Computed values

According to G0W0@ωB97X-D3(BJ)//ωB97X-D3(BJ), gaseous AcOMe (name: methyl acetate) (remark: not checked against measurements) has an IE of occupied level 11, numbered from the top with degenerate levels merged of 23.2 eV, an IE of occupied level 12, numbered from the top with degenerate levels merged of 24.9 eV, an IE of occupied level 13, numbered from the top with degenerate levels merged of 31.5 eV and an IE of occupied level 14, numbered from the top with degenerate levels merged of 34.0 eV.